1. CuGaOS (P21/c), substitutional Dy impurity at the Cu site, in the growth environment that most promotes this defect: r2SCAN with HSE06 band edges (remark: further charges may be stable) formation energy with Fermi level in mid gap 4.25 eV
2. Mg2Pt3O8 (C2/m), V_O, on the 4i (0.1, 0, 0.36) site: r2SCAN with HSE06 band edges (remark: further charges may be stable) unpaired electrons (charge 0) 0.00, unpaired electrons (charge -1) 1
3. alpha-quartz germanium oxide, V_O–H_i: r2SCAN transition level above valence band (+1/-1) 3.70 eV
4. (0 0 1) RuIn3 surface (P42/mnm), top layer RuIn, then In, from the bulk band edges: HSE06 electron affinity 3.88 eV